Task: estimate the PBEsol result for a film, in (010) orientation, of Ru3Ga2Al intermetallic (about 13 Å thick ({110} on the underlying cubic axes), with Si for the outermost Ga).
Answer: E_vac − EF 4.86 eV